First-principles data

PBEsol on HSE06 geometries gives interstitial H (charge -1; 0.4 Å into the amorphous SiO2 from the interface; nearest its centre are H at 0.0 Å, Si at 1.6 Å and Zr at 2.1 Å) in a stack of layer of (100)-oriented o-Hf$_{0.5}$Zr$_{0.5}$O$_2$ with an amorphous SiO$_2$ underlayer (remark: atoms' shifts narrowly missed their lab check; one small model of the interface; the alloy is an ordered stand-in) an initial-state Si 2p binding-energy shift caused by the defect (one atom 1.6 Å from the defect's centre) of -0.43 eV. PBEsol on HSE06 geometries gives a Ge dangling bond (backed by two Si and one Ge) (charge +1; 1.8 Å into the Si0.75Ge0.25 from the interface; nearest its centre are Ge at 0.0 Å, Si at 2.3 Å and Ge at 2.4 Å) in a stack of SiO$_2$/Si$_{0.75}$Ge$_{0.25}$(001) with the substrate at its relaxed lattice constant (remark: atoms' shifts narrowly missed their lab check; one small model of the interface; the alloy is an ordered stand-in) an initial-state Si 2p binding-energy shift caused by the defect (one atom 3.8 Å from the defect's centre) of 0.39 eV, an initial-state Si 2p binding-energy shift caused by the defect (mean over 2 atoms 3.9 Å from the defect's centre, the lower in value of 2 sorts there) of 0.33 eV, an initial-state Si 2p binding-energy shift caused by the defect (one atom 3.9 Å from the defect's centre, the higher in value of 2 sorts there) of 0.42 eV and an initial-state O 1s binding-energy shift caused by the defect (one atom 4.0 Å from the defect's centre) of 0.23 eV. PBEsol on HSE06 geometries predicts that interstitial H (charge -1; 3.7 Å into the 4H-SiC from the interface; nearest its centre are H at 0.0 Å, Si at 1.7 Å and Si at 1.8 Å) in a stack of nitrided 4H-SiC(11-20)/SiO$_2$ stack (remark: atoms' shifts narrowly missed their lab check; one small model of the interface) has an initial-state Si 2p binding-energy shift caused by the defect (one atom 3.5 Å from the defect's centre) of -0.46 eV, an initial-state N 1s binding-energy shift caused by the defect (one atom 3.5 Å from the defect's centre) of -0.44 eV and an initial-state Si 2p binding-energy shift caused by the defect (mean over 4 atoms 3.6 Å from the defect's centre) of -0.46 eV. PBEsol on HSE06 geometries predicts that interstitial H (charge +1; 2.8 Å into the amorphous SiO2 from the SiO2/HfO2 interface nearest the channel's lower face; nearest its centre are H at 0.0 Å, O at 1.0 Å and O at 1.8 Å) in a stack of HfO$_2$/SiO$_2$ bilayer on (001)-oriented Si$_{0.75}$Ge$_{0.25}$ epitaxially strained to the Si lattice (remark: atoms' shifts narrowly missed their lab check; one small model of the interface; the alloy is an ordered stand-in) has an initial-state Si 2p binding-energy shift caused by the defect (one atom 2.8 Å from the defect's centre) of 0.48 eV, an initial-state Hf 4f binding-energy shift caused by the defect (one atom 2.8 Å from the defect's centre) of 0.61 eV, an initial-state O 1s binding-energy shift caused by the defect (one atom 2.9 Å from the defect's centre) of 0.32 eV, an initial-state O 1s binding-energy shift caused by the defect (mean over 2 atoms 3.1 Å from the defect's centre, the lower in value of 2 sorts there) of 0.30 eV, an initial-state O 1s binding-energy shift caused by the defect (one atom 3.1 Å from the defect's centre, the higher in value of 2 sorts there) of 0.37 eV and an initial-state O 1s binding-energy shift caused by the defect (one atom 3.3 Å from the defect's centre, the lower in value of 2 sorts there) of 0.49 eV. PBEsol on HSE06 geometries gives an O vacancy (charge 0; 0.7 Å into the amorphous SiO2 from the interface at the Ga face (0001) of GaN; nearest its centre are Si at 1.7 Å, Ga at 1.8 Å and O at 2.3 Å) in a stack of SiO$_2$/GaN (polar faces) (remark: atoms' shifts narrowly missed their lab check; one small model of the interface) an initial-state Si 2p binding-energy shift caused by the defect (one atom 1.7 Å from the defect's centre) of -0.14 eV, an initial-state Ga 2p binding-energy shift caused by the defect (one atom 1.8 Å from the defect's centre) of -0.50 eV, an initial-state O 1s binding-energy shift caused by the defect (one atom 2.3 Å from the defect's centre) of 0.13 eV, an initial-state N 1s binding-energy shift caused by the defect (one atom 2.4 Å from the defect's centre) of 0.32 eV, an initial-state Ga 2p binding-energy shift caused by the defect (one atom 2.5 Å from the defect's centre) of 0.34 eV and an initial-state O 1s binding-energy shift caused by the defect (one atom 2.7 Å from the defect's centre) of 0.05 eV. PBEsol on HSE06 geometries predicts that an O vacancy (charge 0; 4.5 Å into the amorphous SiO2 from the interface; nearest its centre are Si at 1.3 Å, Si at 1.3 Å and O at 2.2 Å) in a stack of SiO2 on Si0.5Ge0.5(001) strained to Si (remark: atoms' shifts narrowly missed their lab check; one small model of the interface; the alloy is an ordered stand-in) has an initial-state Si 2p binding-energy shift caused by the defect (one atom 3.6 Å from the defect's centre) of 0.09 eV, an initial-state Si 2p binding-energy shift caused by the defect (one atom 3.7 Å from the defect's centre) of 0.09 eV, an initial-state O 1s binding-energy shift caused by the defect (one atom 3.8 Å from the defect's centre) of -0.04 eV, an initial-state Si 2p binding-energy shift caused by the defect (one atom 4.0 Å from the defect's centre, the lower in value of 2 sorts there) of -0.03 eV, an initial-state Si 2p binding-energy shift caused by the defect (one atom 4.0 Å from the defect's centre, the higher in value of 2 sorts there) of 0.10 eV and an initial-state Si 2p binding-energy shift caused by the defect (one atom 4.1 Å from the defect's centre) of 0.04 eV. PBEsol on HSE06 geometries gives an O vacancy with added 2 H (charge 0; at the interface; nearest its centre are Si at 1.2 Å, H at 1.5 Å and O at 1.5 Å) in a stack of HfO2 on Si(001) (remark: atoms' shifts narrowly missed their lab check; one small model of the interface) an initial-state Si 2p binding-energy shift caused by the defect (one atom 1.2 Å from the defect's centre) of -0.43 eV, an initial-state O 1s binding-energy shift caused by the defect (one atom 1.5 Å from the defect's centre) of 0.17 eV, an initial-state Si 2p binding-energy shift caused by the defect (one atom 2.7 Å from the defect's centre) of 0.04 eV, an initial-state Si 2p binding-energy shift caused by the defect (one atom 2.8 Å from the defect's centre) of 0.06 eV, an initial-state Si 2p binding-energy shift caused by the defect (one atom 2.9 Å from the defect's centre) of -0.44 eV and an initial-state Hf 4f binding-energy shift caused by the defect (one atom 3.1 Å from the defect's centre) of -0.11 eV. PBEsol on HSE06 geometries gives a Si vacancy (charge +2; 2.1 Å into the Si from the interface; nearest its centre are Si at 0.8 Å, O at 1.1 Å and O at 2.3 Å) in a stack of SiO2 on Si(001) under 1.5% biaxial tension (remark: atoms' shifts narrowly missed their lab check; one small model of the interface; atoms move off their sites) an initial-state Si 2p binding-energy shift caused by the defect (one atom 4.1 Å from the defect's centre) of 0.46 eV, an initial-state O 1s binding-energy shift caused by the defect (one atom 4.1 Å from the defect's centre) of 0.53 eV, an initial-state Si 2p binding-energy shift caused by the defect (one atom 4.2 Å from the defect's centre, the lower in value of 2 sorts there) of 0.49 eV and an initial-state Si 2p binding-energy shift caused by the defect (one atom 4.2 Å from the defect's centre, the higher in value of 2 sorts there) of 0.55 eV. PBEsol on HSE06 geometries predicts that a Si dangling bond (backed by two Si and one O) (charge +1; 1.1 Å into the Si from the interface; nearest its centre are Si at 0.0 Å, O at 1.6 Å and Si at 2.3 Å) in a stack of HfSiO4 on Si(001) (remark: atoms' shifts narrowly missed their lab check; one small model of the interface) has an initial-state Si 2p binding-energy shift caused by the defect (one atom 0.0 Å from the defect's centre) of 1.26 eV, an initial-state O 1s binding-energy shift caused by the defect (one atom 1.6 Å from the defect's centre) of 0.53 eV, an initial-state Si 2p binding-energy shift caused by the defect (mean over 2 atoms 2.3 Å from the defect's centre) of 0.63 eV, an initial-state Si 2p binding-energy shift caused by the defect (one atom 3.1 Å from the defect's centre) of 0.30 eV, an initial-state Si 2p binding-energy shift caused by the defect (one atom 3.2 Å from the defect's centre) of 0.51 eV and an initial-state Si 2p binding-energy shift caused by the defect (one atom 3.3 Å from the defect's centre) of 0.46 eV. PBEsol on HSE06 geometries predicts that interstitial H (charge -1; 7.3 Å into the Si from the interface; nearest its centre are H at 0.0 Å, Si at 1.7 Å and Si at 2.5 Å) in a stack of epi-Si$_{0.5}$Ge$_{0.5}$ on (001) Si with no strain relaxation (remark: atoms' shifts narrowly missed their lab check; one small model of the interface) has an initial-state Si 2p binding-energy shift caused by the defect (one atom 1.7 Å from the defect's centre) of -0.38 eV, an initial-state Si 2p binding-energy shift caused by the defect (mean over 3 atoms 2.5 Å from the defect's centre) of -0.29 eV, an initial-state Si 2p binding-energy shift caused by the defect (mean over 3 atoms 2.6 Å from the defect's centre) of -0.38 eV, an initial-state Si 2p binding-energy shift caused by the defect (mean over 3 atoms 2.9 Å from the defect's centre) of -0.23 eV, an initial-state Si 2p binding-energy shift caused by the defect (one atom 4.2 Å from the defect's centre) of -0.47 eV and an initial-state Si 2p binding-energy shift caused by the defect (mean over 5 atoms 4.4 Å from the defect's centre) of -0.21 eV.